[rev-vdW-DF2] subsurface interstitial H under the ferromagnetic Ni(111) surface, 2.1 H atoms/nm², lowest-energy site within 2.15 Å below the surface: z(H) − z(top atoms of clean surface) = -0.86 angstrom, H–Ni nearest-neighbour distance = 1.73 angstrom, Bader charge on H = -0.17 e, change in the slab's magnetic moment = -0.7 μB
[DD-r2SCAN] diamond cubic Si, V_Si-Cl_i associate, N↑ − N↓ equivalent to 0 μB at q = +1 and 1 μB at q = 0 (remark: may be a broken-symmetry spin state; such barriers missed their lab check, and real ones can be far lower): Marcus hole-capture barrier, q = 0 = 0.38 eV
[r2SCAN ΔSCF on r2SCAN+rVV10 geometries] clean Ru(0001), surface Ru atom (bonded to H and 9 Ru, and to Al of the adsorbate; level with the adsorbate-free surface's top heavy atom) beside reacted AlHMe2 (split into CH4Al (on Ru) and CH3 (on Ru)), areal coverage of 0.99 per square nanometer (remark: its lab check passed, but had no case like this; other products may be lower): Ru 3d5/2 core-level binding energy relative to EF (calibrated against one experimental peak) = 279.76 eV, EB(Ru 3d5/2) − EB(substrate Ru 3d5/2) = -0.24 eV, initial-state contribution to the Ru 3d5/2 core-level shift relative to the substrate peak = -0.30 eV, final-state (screening) contribution to the Ru 3d5/2 binding energy shift from the substrate line = 0.06 eV
[HSE] wurtzite GaN, V_Ga-F_i associate, charge -1, spin 1/2, about C1 symmetry, nucleus: Ga with 4 N at 1.92 to 1.96 Å, 1.92 Å from the atom with the most spin: ⁶⁹Ga nuclear quadrupole coupling eQV_zz/h = 12.2 MHz, EFG asymmetry parameter η = 0.61, spin density integrated over the atom's Voronoi cell = -0.005 electrons, s-orbital spin population in the atom's PAW sphere = -0.006 electrons, atomic p spin population ρp (PAW sphere) = -0.012 electrons, d contribution to the site's PAW-sphere spin magnetisation = 0.008 electrons
[HSE06 ΔSCF on r2SCAN+rVV10 geometries] (101) face of alpha-cristobalite SiO2 carrying 4.9 hydroxyls per square nanometre as single silanols, C atom (in a molecule with no bond to the surface; bonded to N and 2 C; C-N 1.37 Å, C-C 1.40 to 1.41 Å) of intact adsorbed benzotriazole, areal coverage of 0.61 per square nanometer (remark: not checked against measurements): core-level C 1s binding-energy shift (relative to C bonded to N and 2 C in gaseous benzotriazole, 1.38, 1.40 and 1.41 Å from its heavy neighbours) = 0.18 eV
[HSE06-D3(BJ)//r2SCAN+rVV10] NiCl2(10-14), reaction Ni(PF3)* + PF3(g) → Ni(PF3)2* at a top Ni atom (originally bonded to 5 Cl), 1.44 nm² cell (remark: not checked against measurements; another spin state is close in energy): reaction energy of the ligand uptake step = 0.54 eV
[PBEsol on HSE06 geometries] monoclinic HfO2, V_O-V_O associate, charge -3, spin 1/2, on the O site with 4 Hf at a mean 2.20 Å and the O site with 4 Hf at a mean 2.20 Å, about Ci symmetry, nucleus: Hf with 5 O at 2.09 to 2.38 Å, 3.17 Å from the atom with the most spin, mean of 2 alike (remark: hardly checked against measurements for such a metal; the orbital term is left out, and may be large; the isotropic part lacks core polarization): isotropic hyperfine coupling constant of ¹⁷⁷Hf = 48.1 MHz, dipolar ¹⁷⁷Hf hyperfine coupling constant T (A∥ = a_iso + 2T) = -3.69 MHz
[PBEsol on rescaled r2SCAN geometries] Ag (Fm-3m), free-standing 0.44 nm thick (110) film, 3 atomic layers, 300 K, current along [1-10] (remark: not checked against measurements): ballistic conductance per unit width for a Fermi level shift of -0.2 eV = 5.48 G₀/nm, ballistic conductance per unit width for a Fermi level shift of -0.1 eV = 5.58 G₀/nm, ballistic conductance per unit width for a Fermi level shift of +0.1 eV = 5.75 G₀/nm, ballistic conductance per unit width for a Fermi level shift of +0.2 eV = 5.84 G₀/nm